- germanium carbide (GeC) (R3̄m), +3% uniaxial strain along [1-100], other dimensions held: LDA mean electron mass 0.29 electron masses
- zinc-blende boron arsenide, -1.2% biaxial strain in the (111) plane: GFN1-xTB (tight binding) mean electron mass 0.35 electron masses
- antifluorite potassium telluride: SCAN mean electron mass 0.31 electron masses
- BeHgS2 (R3m): PBEsol mean electron mass 0.13 electron masses